According to HSE, the neutral C vacancy (site 5 of 5) in Si7C5 (#6) (24-atom cell) has a density of states within about 0.4 eV of the Fermi energy of 0.152 states/eV per atom. At the r²SCAN-L level, the neutral Ir vacancy (next to 10 Ir and 2 Zn) in ZnIr7 (#225) (32-atom cell) shows a density of states within about 0.4 eV of the Fermi energy of 0.853 states/eV per atom. At the r²SCAN+D3(BJ)-ATM level, a (001) slab of PtY2 (#62) (13.1 Å film) shows a density of states within about 0.4 eV of the Fermi energy of 0.921 states/eV per atom. At the r²SCAN level, a neutral Si-on-Cr antisite in LaCr2Si2C (P4/mmm) (24-atom cell) (remark: doubtful: the cells may be in different spin or electronic states, so their differences needn't come from the stated change) shows a density of states within about 0.4 eV of the Fermi energy of 0.480 states/eV per atom. According to MS1, Ga substituting for Si in Ir2Si (#62) (1 in 8) has a density of states within about 0.4 eV of the Fermi energy of 0.458 states/eV per atom. According to LAK, IrCr2 (#227) has a density of states within about 0.4 eV of the Fermi energy of 0.708 states/eV per atom. At the HSE level, the neutral Al vacancy in Al3AgSc3Ge2 (#157) (27-atom cell) shows a density of states within about 0.4 eV of the Fermi energy of 0.374 states/eV per atom. According to HSE, Zn10Cu2Mg (#2) has a density of states within about 0.4 eV of the Fermi energy of 0.269 states/eV per atom. At the HSE level, W substituting for Sc (next to 4 Ga, 3 Pd and 1 Rh) in Sc4RhPdGa2 (R-3m) (1 in 16) shows a density of states within about 0.4 eV of the Fermi energy of 0.411 states/eV per atom. At the WC level, HfZrAsP (P63mc) shows a density of states within about 0.4 eV of the Fermi energy of 0.273 states/eV per atom. At the r²SCAN level, Al substituting for Ga (14-fold site) in Ga3Co4Mn (#166) (1 in 12) shows a density of states within about 0.4 eV of the Fermi energy of 0.577 states/eV per atom, a net spin magnetic moment per cell of 21.97 Bohr magnetons and a largest local magnetic moment (spin contribution) of 3.175 Bohr magnetons. According to GGA-PBEsol, Ta substituting for Ti in γ-titanium aluminide (1 in 16) has a density of states within about 0.4 eV of the Fermi energy of 0.862 states/eV per atom. At the r²SCAN+D3(BJ) level, neutral antisite Se on the Te sublattice (site 2 of 2) in Pt5S5Se3Te2 (#156) (45-atom cell) shows a density of states within about 0.4 eV of the Fermi energy of 0.243 states/eV per atom. At the optPBE-vdW level, Pt substituting for Ir in Al3CoRhIr (#99) (1 in 4) shows a density of states within about 0.4 eV of the Fermi energy of 0.373 states/eV per atom, a spin polarization ratio near the Fermi energy of 11.17 %, a net spin magnetic moment per cell of 1.639 Bohr magnetons and a largest local magnetic moment (spin contribution) of 0.504 Bohr magnetons. According to rev-vdW-DF2, a neutral Ir vacancy (site 4 of 5) in ScHf3Ir12 (P4/mmm) (32-atom cell) has a density of states within about 0.4 eV of the Fermi energy of 0.833 states/eV per atom. At the DFT-LDA level, Ba substituting for La in PdRuLaSi2 (#119) (1 in 9) shows a density of states within about 0.4 eV of the Fermi energy of 0.579 states/eV per atom. At the r²SCAN+SOC level, a neutral Ti-on-Nb antisite (site 2 of 5) in TiNb14Al (P4/mmm) (32-atom cell) shows a density of states within about 0.4 eV of the Fermi energy of 1.190 states/eV per atom. At the r²SCAN level, YbSb2O4Br (#123) shows a density of states within about 0.4 eV of the Fermi energy of 0.266 states/eV per atom. At the DFT-LDA level, Fe substituting for Nb in AlB2-type niobium diboride (1 in 8) shows a density of states within about 0.4 eV of the Fermi energy of 0.370 states/eV per atom, a spin polarization ratio near the Fermi energy of -3.78 %, a net spin magnetic moment per cell of 2.564 Bohr magnetons and a largest local magnetic moment (spin contribution) of 2.392 Bohr magnetons. At the N12 level, Rh4Ge3Si (Pm) shows a density of states within about 0.4 eV of the Fermi energy of 0.458 states/eV per atom. At the vdW-DF2 level, ordered Hf0.5Zr0.5N (#59) shows a density of states within about 0.4 eV of the Fermi energy of 0.263 states/eV per atom. According to HSE, a neutral Mg vacancy in MgLa2Si2 (P4/mbm) (30-atom cell) has a density of states within about 0.4 eV of the Fermi energy of 0.367 states/eV per atom. At the BEEF-vdW level, Zn substituting for Mg (site 1 of 5) in Mg12In3Bi (P4/mmm) (1 in 24) (remark: doubtful) shows a density of states within about 0.4 eV of the Fermi energy of 0.383 states/eV per atom. According to GGA-PBEsol, Ca substituting for Mg in MgTiZn (P4/nmm) (1 in 8) has a density of states within about 0.4 eV of the Fermi energy of 0.787 states/eV per atom.